Crystal & Symmetry & System & Theory & Remark & Specific surface energy [J/m^2] \\
\hline
tetragonal Ge1 Zr2(211) surface & I4/mcm, No. 140 & - & DFT (LDA) & - & 2.12 \\
monoclinic F8 Hf1 Pb2(100) surface & C2/m, No. 12 & - & r2SCAN+rVV10 & - & 0.33 \\
monoclinic Hg4 Mg8 S15 Te1 Zn4(10-1) surface & Cm, No. 8 & - & DFT-r2SCAN & - & 0.50 \\
monoclinic Al2 Cu2 Se3 Te1(20-1) surface & C2, No. 5 & - & r2SCAN+rVV10 & - & 0.58 \\
orthorhombic Ga2 Ge3 Mg3(203) surface & Pnma, No. 62 & - & DFT-r2SCAN & - & 0.70 \\
orthorhombic Ge2 Pt5 Rb1(103) surface & Immm, No. 71 & - & DFT-r2SCAN & - & 0.83 \\
hexagonal Cu1 Sb3 Zr5(0001) surface & P6_3/mcm, No. 193 & - & r2SCAN+rVV10 & - & 1.71 \\
orthorhombic Pd5 Sn2(102) surface & Pnma, No. 62 & - & DFT-r2SCAN & - & 1.33 \\
orthorhombic Ba1 O3(120) surface & Aea2, No. 41 & - & DFT-r2SCAN & may be polar & 0.66 \\
tetragonal S1 Zr3(101) surface & P4_2/n, No. 86 & - & r2SCAN+rVV10 & - & 1.87 \\
VSiO3 & C2/c & (130) surface & DFT-r2SCAN & - & 1.47 \\
orthorhombic Ge4 La5(100) surface & Pnma, No. 62 & - & r2SCAN+rVV10 & - & 1.07 \\
C14 Laves phase BaMg2(10-10) surface & - & - & r2SCAN+rVV10 & - & 0.56 \\
orthorhombic C3 Ti2 V1(010) surface & Immm, No. 71 & - & DFT-r2SCAN & - & 1.53 \\
monoclinic In7 Se20 Y1(10-1) surface & Cm, No. 8 & - & r2SCAN+rVV10 & perhaps lowered by a distortion & 0.21 \\
BaCu2SnS4 & P3121 & (10-14) surface & r2SCAN+rVV10 & - & 0.65 \\
trigonal Cu2 Hf1 P2(10-11) surface & P-3m1, No. 164 & - & DFT-r2SCAN & - & 0.74 \\
hexagonal Ge2 Mn1 Ni3(0001) surface & P6_3/mmc, No. 194 & - & DFT-r2SCAN & - & 1.29 \\
Zn4BeS5 & I-4m2 & (100) surface & DFT-r2SCAN & - & 0.55 \\
orthorhombic As1 Sb1 Se3(103) surface & Pnma, No. 62 & - & DFT-r2SCAN & - & 0.13 \\
tetragonal Hf1 Ni1 Si2(112) surface & P4/nmm, No. 129 & no spin & DFT-r2SCAN & - & 1.95 \\
triclinic Ge1 K2 Se3(110) surface & P-1, No. 2 & - & r2SCAN+rVV10 & - & 0.22 \\
triclinic Mg1 Nb4 O10(201) surface & P1, No. 1 & - & DFT-r2SCAN & - & 1.15 \\
orthorhombic Co1 Er1 Si1(201) surface & Pnma, No. 62 & - & DFT-r2SCAN & - & 1.66 \\